Computed values

r2SCAN+rVV10 gives C26H22CuN8O12 (P-1) a magnetization M of 0.01 Bohr magnetons per atom.

DFT (r2SCAN) gives Zr4InGeC2 (P-6m2) a Zr 4d projected DOS at the Fermi level (states/eV per Zr atom) of 0.52, an In 5s projected DOS at the Fermi level (states/eV per In atom) of 0.025, an In 5p projected DOS at the Fermi level (states/eV per In atom) of 0.17, a Ge 4s projected DOS at the Fermi level (states/eV per Ge atom) of 0.022, a Ge 4p projected DOS at the Fermi level (states/eV per Ge atom) of 0.32 and a C 2p projected DOS at the Fermi level (states/eV per C atom) of 0.051.

DFT (r2SCAN) gives ScPd3In2 (P-3m1) a number of electrons in occupied 5p states per In atom of 2.3 and a DOS-weighted average of E − EF over occupied In 5p states of -3.34 eV.

r2SCAN+rVV10 gives TeSe (Fddd) an average net Bader charge per Te atom of 0.33 e and an average net Bader charge per Se atom of -0.33 e.

DFT (r2SCAN) predicts that Sc2Au2Sn (P4/mbm) has a σ_abs/V for a small spherical nanoparticle in water at λ = 400–700 nm of 15 μm²/μm³ and a σ_abs/V for a small spherical nanoparticle in water at λ = 700–1350 nm of 3.9 μm²/μm³.

r2SCAN+U+rVV10 shifted to the HSE06 gap predicts that CsVSbI6 (P312) has an E_onset (direct absorption, α = 1/μm) of 2.96 eV, a calculated offset of the absorption onset above the band gap of 0.07 eV, an E_onset (direct absorption, α = 10/μm) of 3.05 eV, a direct contribution to the absorption coefficient at 589 nm of 0.00 per μm and an ideal solar cell efficiency η (thickness L = 0.5 μm, direct absorption) of 5.0 %.

r2SCAN with spin–orbit coupling predicts that Cs2CeAc2S6 (C2/m) has a magnitude of the valence-band spin splitting of 0.00 meV, a VB spin-splitting coefficient α of 0.00 eV Å, a conduction-electron spin splitting of 0.00 meV and a k-linear conduction-band spin-splitting coefficient of 0.00 eV Å.

DFT (r2SCAN) gives Ba5In (C2/m) a plasma frequency ωp of 1.56 eV, an rms Fermi velocity ⟨v_F²⟩^(1/2) of 2.40 ×10⁵ m/s, a ρ0 × λ of 52.5 ×10⁻¹⁶ Ω m², a minimum plasma frequency of 1.03 eV, a max. plasma freq. of 2.12 eV and a product of bulk resistivity and mean free path (ρ0λ) along the optimal axis of 31.9 ×10⁻¹⁶ Ω m².

r2SCAN+rVV10 predicts that Rb3PbSn2Cl9 (P-3m1) has an average net Bader charge per Rb atom of 0.91 e, an average net Bader charge per Pb atom of 1.30 e, an average net Bader charge per Sn atom of 1.35 e and an average net Bader charge per Cl atom of -0.75 e.

DFT (r2SCAN) gives Hf2Rh5Al (Pbam) a perceptual lightness L* of 77, a CIELAB red-green coordinate a* of -1, a CIELAB b* of 0.00 and a CIE 1976 a,b chroma of 1.

DFT (r2SCAN) predicts that monoclinic NiP2 has a C44 of 133 GPa, a C55 of 107 GPa, a C66 of 50.1 GPa, a C15 of -36.3 GPa, a C25 of -1.8 GPa and a C35 of -86.1 GPa.

r2SCAN+U predicts that RbBaCrF6 (Imma) has a me* of 2.10 m_0.